First-principles data

formula & case & theory & remark & ΔBE (Zr 3d, same atom, with defect minus without) [eV] \\
\hline
interface model of orthorhombic Hf$_{0.5}$Zr$_{0.5}$O$_{2}$(100) on a-SiO$_{2}$ & Zr atom (bonded to 1 H at 1.90 Å and 6 O at 2.16 to 2.30 Å; bonded to the added H; 1.3 Å into the orthorhombic Hf0.5Zr0.5O2 from the interface) at an O vacancy with added 2 H (charge -2; 0.1 Å into the amorphous SiO2 from the interface) in a stack & HSE06 ΔSCF & atoms' shifts narrowly missed their lab check; one small model of the interface; the alloy is an ordered stand-in & -2.41 \\